First-principles data

* dication [Al(C5H9NO2)(OH)(H2O)4]²⁺ in water, octahedral, singlet, ligand bound by 1 carboxyl O, protonated at amine N; ligand, in any protonation state: L-prolinate: ωB97M-V/SMD//B3LYP-D4 with no outer waters E_HOMO -10.788 eV, LUMO energy level (E_LUMO, potentially a diffuse state) 0.382 eV, gas-to-solution transfer energy (continuum solvent model) -862.7 kJ mol⁻¹, molecular dipole moment referenced to the center of mass 11.56 D
* aqueous species Al(C2H5O7P2)(OH)(H2O)3⁻, octahedral, singlet, ligand bound by 2 phosphoryl O, protonated at alcohol O and phosphoryl O; ligand, in any protonation state: 1-hydroxyethane-1,1-diphosphonate: ωB97M-V/SMD//B3LYP-D4 with no outer waters E_HOMO -9.633 eV, LUMO energy level (E_LUMO, potentially a diffuse state) 0.579 eV, gas-to-solution transfer energy (continuum solvent model) -489.6 kJ mol⁻¹, molecular dipole moment referenced to the center of mass 24.56 D
* dication [In(NO3)(H2O)5]²⁺ in water, octahedral, singlet, ligand bound by 1 O; ligand, in any protonation state: nitrate: ωB97M-V/SMD//B3LYP-D4 with no outer waters E_HOMO -10.963 eV, LUMO energy level (E_LUMO, potentially a diffuse state) -0.152 eV, gas-to-solution transfer energy (continuum solvent model) -1092.8 kJ mol⁻¹, molecular dipole moment referenced to the center of mass 23.43 D
* Al(C6H6O7)(H2O)3⁺ (aq), octahedral, singlet, ligand bound by 1 alcohol OH and 2 carboxyl O, protonated at carboxyl O and coordinated alcohol O; ligand, in any protonation state: citrate: ωB97M-V/SMD//B3LYP-D4 with no outer waters E_HOMO -10.402 eV, LUMO energy level (E_LUMO, potentially a diffuse state) 0.452 eV, gas-to-solution transfer energy (continuum solvent model) -474.5 kJ mol⁻¹, molecular dipole moment referenced to the center of mass 21.43 D
* aqueous [Pt(C3H4N2)(H2O)3]²⁺, square planar, singlet, ligand bound by 1 ring N, protonated at ring N; ligand, in any protonation state: imidazole: ωB97M-V/SMD//B3LYP-D4 with no outer waters E_HOMO -9.559 eV, LUMO energy level (E_LUMO, potentially a diffuse state) 0.291 eV, gas-to-solution transfer energy (continuum solvent model) -854.8 kJ mol⁻¹, molecular dipole moment referenced to the center of mass 2.65 D
* [Fe(C2H6O7P2)(OH)(H2O)3] in aqueous solution, octahedral, sextet, ligand bound by 2 phosphoryl O, protonated at alcohol O and phosphoryl O ×2; ligand, in any protonation state: 1-hydroxyethane-1,1-diphosphonate: ωB97M-V/SMD//B3LYP-D4 with no outer waters E_HOMO -10.028 eV, LUMO energy level (E_LUMO, potentially a diffuse state) -1.019 eV, gas-to-solution transfer energy (continuum solvent model) -232.7 kJ mol⁻¹, dipole moment 19.74 D
* aqueous species C2H8O7P2, singlet, closed by a hydrogen bond from an acidic OH to another of its oxygens, protonated at alcohol O and phosphoryl O ×4; ligand, in any protonation state: 1-hydroxyethane-1,1-diphosphonate: ωB97M-V/SMD//B3LYP-D4 with no outer waters E_HOMO -10.230 eV, LUMO energy level (E_LUMO, potentially a diffuse state) 0.710 eV, gas-to-solution transfer energy (continuum solvent model) -87.7 kJ mol⁻¹, dipole moment 6.48 D
* dication [In(C3H4N2)(OH)(H2O)4]²⁺ in water, octahedral, singlet, ligand bound by 1 ring N, protonated at ring N; ligand, in any protonation state: pyrazole: ωB97M-V/SMD//B3LYP-D4 with no outer waters E_HOMO -10.083 eV, LUMO energy level (E_LUMO, potentially a diffuse state) 0.040 eV, gas-to-solution transfer energy (continuum solvent model) -886.2 kJ mol⁻¹, molecular dipole moment referenced to the center of mass 9.29 D
* aqueous [CrO2(O2)(OH)]⁻, roughly trigonal bipyramidal, singlet, ligand bound by 2 O; ligand, in any protonation state: peroxide: ωB97M-V/SMD//B3LYP-D4 with no outer waters E_HOMO -9.534 eV, LUMO energy level (E_LUMO, potentially a diffuse state) -0.587 eV, gas-to-solution transfer energy (continuum solvent model) -247.6 kJ mol⁻¹, molecular dipole moment referenced to the center of mass 1.77 D
* aqueous [Ga(C6H4O2)2(H2O)]⁻, trigonal bipyramidal, singlet, ligand bound by 4 phenolic O; ligand, in any protonation state: catecholate: ωB97M-V/SMD//B3LYP-D4 with no outer waters E_HOMO -7.433 eV, LUMO energy level (E_LUMO, potentially a diffuse state) 0.656 eV, gas-to-solution transfer energy (continuum solvent model) -265.9 kJ mol⁻¹, molecular dipole moment referenced to the center of mass 6.94 D
* [CrO2Cl(OH)] in aqueous solution, tetrahedral, singlet: ωB97M-V/SMD//B3LYP-D4 with no outer waters E_HOMO -11.577 eV, LUMO energy level (E_LUMO, potentially a diffuse state) -2.078 eV, gas-to-solution transfer energy (continuum solvent model) -31.9 kJ mol⁻¹, dipole moment 3.56 D
* [VO2(C2H4NO2)(H2O)] in aqueous solution, distorted trigonal bipyramidal, singlet, ligand bound by 1 amine N and 1 carboxyl O; ligand, in any protonation state: glycinate: ωB97M-V/SMD//B3LYP-D4 with no outer waters E_HOMO -10.543 eV, LUMO energy level (E_LUMO, potentially a diffuse state) -0.144 eV, gas-to-solution transfer energy (continuum solvent model) -139.6 kJ mol⁻¹, dipole moment 3.20 D
* [Si(C2O4)2(OH)2]2- (solvent: water), octahedral, singlet, ligand bound by 4 carboxyl O; ligand, in any protonation state: oxalate: ωB97M-V/SMD//B3LYP-D4 with no outer waters E_HOMO -10.077 eV, LUMO energy level (E_LUMO, potentially a diffuse state) 0.859 eV, gas-to-solution transfer energy (continuum solvent model) -718.4 kJ mol⁻¹, molecular dipole moment referenced to the center of mass 5.42 D
* aqueous [Ce(H2O)9]⁴⁺, tricapped trigonal prismatic, singlet: ωB97M-V/SMD//B3LYP-D4 with no outer waters E_HOMO -12.824 eV, LUMO energy level (E_LUMO, potentially a diffuse state) -3.709 eV, gas-to-solution transfer energy (continuum solvent model) -3161.9 kJ mol⁻¹, molecular dipole moment referenced to the center of mass 1.84 D
* aqueous [Hf(O2)(OH)3(H2O)2]⁻, distorted pentagonal bipyramidal, singlet, ligand bound by 2 O; ligand, in any protonation state: peroxide: ωB97M-V/SMD//B3LYP-D4 with no outer waters E_HOMO -8.521 eV, LUMO energy level (E_LUMO, potentially a diffuse state) 0.738 eV, gas-to-solution transfer energy (continuum solvent model) -446.9 kJ mol⁻¹, molecular dipole moment referenced to the center of mass 15.32 D
* aqueous species AuCl3(OH)⁻, square planar, singlet: ωB97M-V/SMD//B3LYP-D4 with no outer waters E_HOMO -10.134 eV, LUMO energy level (E_LUMO, potentially a diffuse state) -1.544 eV, gas-to-solution transfer energy (continuum solvent model) -200.8 kJ mol⁻¹, molecular dipole moment referenced to the center of mass 2.08 D
* aqueous species NbO(C4H4O6)(OH)2⁻, distorted octahedral, singlet, ligand bound by 1 alcohol OH and 2 carboxyl O, protonated at alcohol O and coordinated alcohol O; ligand, in any protonation state: L-tartrate: ωB97M-V/SMD//B3LYP-D4 with no outer waters E_HOMO -10.098 eV, LUMO energy level (E_LUMO, potentially a diffuse state) 0.663 eV, gas-to-solution transfer energy (continuum solvent model) -300.9 kJ mol⁻¹, molecular dipole moment referenced to the center of mass 12.26 D
* aqueous [CrO2(OH)2], tetrahedral, singlet: ωB97M-V/SMD//B3LYP-D4 with no outer waters E_HOMO -11.631 eV, LUMO energy level (E_LUMO, potentially a diffuse state) -1.457 eV, gas-to-solution transfer energy (continuum solvent model) -52.8 kJ mol⁻¹, dipole moment 4.90 D
* aqueous [RuF4(OH)(H2O)]²⁻, octahedral, doublet: ωB97M-V/SMD//B3LYP-D4 with no outer waters E_HOMO -7.724 eV, LUMO energy level (E_LUMO, potentially a diffuse state) 0.971 eV, gas-to-solution transfer energy (continuum solvent model) -964.2 kJ mol⁻¹, molecular dipole moment referenced to the center of mass 8.49 D
* aqueous species C10H8N2, singlet; ligand, in any protonation state: 2,2′-bipyridine: ωB97M-V/SMD//B3LYP-D4 with no outer waters E_HOMO -8.950 eV, LUMO energy level (E_LUMO, potentially a diffuse state) 0.470 eV, gas-to-solution transfer energy (continuum solvent model) -44.4 kJ mol⁻¹, dipole moment 5.25 D
* [Sb(C4H4O6)(OH)(H2O)] in aqueous solution, seesaw, singlet, ligand bound by 1 alcohol O and 1 carboxyl O, protonated at alcohol O and carboxyl O; ligand, in any protonation state: L-tartrate: ωB97M-V/SMD//B3LYP-D4 with no outer waters E_HOMO -10.080 eV, LUMO energy level (E_LUMO, potentially a diffuse state) 0.633 eV, gas-to-solution transfer energy (continuum solvent model) -184.4 kJ mol⁻¹, dipole moment 17.14 D
* [Mn(NH3)(H2O)5]3+ cation in aqueous media, octahedral, quintet: ωB97M-V/SMD//B3LYP-D4 with no outer waters E_HOMO -11.529 eV, LUMO energy level (E_LUMO, potentially a diffuse state) -2.670 eV, gas-to-solution transfer energy (continuum solvent model) -1949.4 kJ mol⁻¹, molecular dipole moment referenced to the center of mass 4.31 D
* aqueous species Hf(C6H5O7)(OH)2(H2O)2⁻, capped octahedral, singlet, ligand bound by 1 alcohol O and 2 carboxyl O, protonated at carboxyl O; ligand, in any protonation state: citrate: ωB97M-V/SMD//B3LYP-D4 with no outer waters E_HOMO -9.584 eV, LUMO energy level (E_LUMO, potentially a diffuse state) 0.679 eV, gas-to-solution transfer energy (continuum solvent model) -349.1 kJ mol⁻¹, molecular dipole moment referenced to the center of mass 15.31 D
* aqueous [Fe(CN)(H2O)5]⁺, octahedral, quintet, ligand bound by 1 C; ligand, in any protonation state: cyanide: ωB97M-V/SMD//B3LYP-D4 with no outer waters E_HOMO -8.799 eV, LUMO energy level (E_LUMO, potentially a diffuse state) 0.491 eV, gas-to-solution transfer energy (continuum solvent model) -396.0 kJ mol⁻¹, molecular dipole moment referenced to the center of mass 15.45 D
* Fe(C7H3NO4)(H2O)3⁺ (aq), distorted octahedral, sextet, ligand bound by 2 carboxyl O and 1 ring N; ligand, in any protonation state: dipicolinate: ωB97M-V/SMD//B3LYP-D4 with no outer waters E_HOMO -10.401 eV, LUMO energy level (E_LUMO, potentially a diffuse state) -1.810 eV, gas-to-solution transfer energy (continuum solvent model) -411.4 kJ mol⁻¹, molecular dipole moment referenced to the center of mass 11.73 D
* aqueous species RuF3(OH)2(H2O)⁻, octahedral, triplet: ωB97M-V/SMD//B3LYP-D4 with no outer waters E_HOMO -9.381 eV, LUMO energy level (E_LUMO, potentially a diffuse state) -0.730 eV, gas-to-solution transfer energy (continuum solvent model) -342.2 kJ mol⁻¹, molecular dipole moment referenced to the center of mass 7.10 D
* aqueous [FeCl4]⁻, tetrahedral, sextet: ωB97M-V/SMD//B3LYP-D4 with no outer waters E_HOMO -10.354 eV, LUMO energy level (E_LUMO, potentially a diffuse state) -1.303 eV, gas-to-solution transfer energy (continuum solvent model) -172.8 kJ mol⁻¹, molecular dipole moment referenced to the center of mass 0.01 D
* [RuO2F(OH)(H2O)] in aqueous solution, trigonal bipyramidal, triplet: ωB97M-V/SMD//B3LYP-D4 with no outer waters E_HOMO -10.351 eV, LUMO energy level (E_LUMO, potentially a diffuse state) -2.096 eV, gas-to-solution transfer energy (continuum solvent model) -100.8 kJ mol⁻¹, dipole moment 8.60 D
* Ni(C2H4NO2)(H2O)4⁺ (aq), octahedral, triplet, ligand bound by 1 O on N and 1 carbonyl O, protonated at amide N; ligand, in any protonation state: acetohydroxamate: ωB97M-V/SMD//B3LYP-D4 with no outer waters (remark: a structure keeps a stray imaginary mode) E_HOMO -8.526 eV, LUMO energy level (E_LUMO, potentially a diffuse state) 0.519 eV, gas-to-solution transfer energy (continuum solvent model) -294.8 kJ mol⁻¹, molecular dipole moment referenced to the center of mass 2.14 D
* [Ni(P2O7)(H2O)4]2- (solvent: water), octahedral, triplet, ligand bound by 2 phosphoryl O; ligand, in any protonation state: pyrophosphate: ωB97M-V/SMD//B3LYP-D4 with no outer waters E_HOMO -9.247 eV, LUMO energy level (E_LUMO, potentially a diffuse state) 0.707 eV, gas-to-solution transfer energy (continuum solvent model) -1070.4 kJ mol⁻¹, molecular dipole moment referenced to the center of mass 31.00 D
* [Ba(C2O4)(H2O)8] in aqueous solution, tricapped trigonal prismatic, singlet, ligand bound by 1 carboxyl O; ligand, in any protonation state: oxalate: ωB97M-V/SMD//B3LYP-D4 with no outer waters E_HOMO -9.205 eV, LUMO energy level (E_LUMO, potentially a diffuse state) 0.304 eV, gas-to-solution transfer energy (continuum solvent model) -412.6 kJ mol⁻¹, dipole moment 38.58 D
* [Ca(C4H4O6)(H2O)5] in aqueous solution, dodecahedral, singlet, ligand bound by 2 alcohol OH and 1 carboxyl O, protonated at coordinated alcohol O ×2; ligand, in any protonation state: L-tartrate: ωB97M-V/SMD//B3LYP-D4 with no outer waters E_HOMO -9.709 eV, LUMO energy level (E_LUMO, potentially a diffuse state) 0.469 eV, gas-to-solution transfer energy (continuum solvent model) -341.9 kJ mol⁻¹, dipole moment 28.54 D